DFT results

GGA-PBEsol predicts that FeCo2In (space group P4/mmm) has a density of states within about 0.2 eV of the Fermi level of 0.547 states/eV per atom, a mean Fermi velocity of 3.333 10⁵ m/s, a spin polarisation near the Fermi level of -19.89 %, a largest spin moment on one atom of 2.836 μB, a magnetocrystalline anisotropy (positive for an easy axis) of -0.060 meV/atom and a magnetocrystalline anisotropy per volume (positive for an easy axis) of -0.756 MJ/m³. PET-OMAD-S+D3(BJ) (machine-learned potential) predicts that Sb4Se3 (space group R-3m) ((0001) plane strained biaxially by +1.5%) has an energy relative to the unstrained cell of 1.220 meV/atom and a mean in-plane stress, positive in tension of 0.610 GPa. HSE06+D3 predicts that C2N4O4Se3 (space group C2/c) (remark: doubtful) has a hole mass (harmonic mean over directions) of 3.820 m_e. DFT-LDA predicts that InB2N3 (space group P63/m) (external pressure of 2 GPa) has an electron effective mass of 0.26 electron masses.